According to PET-OMAD-S+D3(BJ) (machine-learned potential), SO3 (#14) (+2% (010) biaxial strain) (remark: without LO-TO splitting) has a highest phonon wavenumber at q = 0 (without LO–TO splitting) of 1483 cm^-1.